Formula & Space group & Theory & Electron effective mass for density of states calculations [m_e] & Minimum directional electron effective mass [m_e] & Effective electron mass m$_n$* in the direction of largest mass [m_e] & CB to CB+1 separation ΔE at the CBM k-point [eV] & Valence-band DOS effective mass [m_e] & Hole effective mass in the lightest direction [m_e] & lab value \\
\hline
Y$_2$GaSbO$_7$ & #74 & DFT (r2SCAN) & 0.39 & 0.38 & 0.42 & 1.43 & 2.09 & 0.85 & - \\
tetragonal Rb2AgPdI5 & P4/mmm, no. 123 & r2SCAN+rVV10 & 0.22 & 0.22 & 0.24 & 4.30 & 0.66 & 0.26 & - \\
chalcopyrite ZnSiAs$_2$ & #122 & r2SCAN+rVV10 & 0.58 & 0.29 & 0.56 & 0.36 & 0.40 & 0.29 & - \\
TlCl & Cmcm & r2SCAN+rVV10 & 0.56 & 0.31 & 0.38 & 0.96 & 0.89 & 0.36 & TlCl (Pm-3m): electron mass 0.56 m_e (polaron mass, low temperature, cyclotron resonance); TlCl (phase not stated): hole mass 0.58 m_e (longitudinal, polaron mass, 100 ellipsoid, at 5 K or lower, cyclotron resonance) \\
CaHgBr4 & C2/m & r2SCAN+rVV10 & 0.38 & 0.32 & 0.54 & 3.14 & 6.19 & 1.48 & - \\
Cs$_2$PbGeBr$_6$ & #225 & r2SCAN+rVV10 & 0.80 & 0.24 & 0.24 & 0.00 & 0.11 & 0.12 & - \\
Sr$_2$SnO$_4$ & #64 & DFT (r2SCAN) & 0.40 & 0.37 & 0.51 & 2.31 & 7.92 & 3.65 & - \\
Zr$_2$Ir$_2$SbAs & #115 & r2SCAN+rVV10 & 0.23 & 0.23 & 0.30 & 0.56 & 1.80 & 0.56 & - \\
CaPbSb2I4 & P3m1 & r2SCAN+rVV10 & 0.30 & 0.12 & 7.39 & 0.76 & 1.33 & 1.22 & - \\
ilmenite-type ZnSnO3 & R-3 & DFT (r2SCAN) & 0.23 & 0.23 & 0.24 & 4.09 & 12.22 & 2.25 & - \\
K2NiF4-type Ca$_2$GeO$_4$ & #139 & DFT (r2SCAN) & 0.46 & 0.40 & 0.63 & 1.50 & 3.01 & 0.80 & - \\
Tl$_2$BaS$_2$ & #166 & r2SCAN+rVV10 & 1.73 & 0.46 & 0.82 & 0.59 & 0.41 & 0.33 & - \\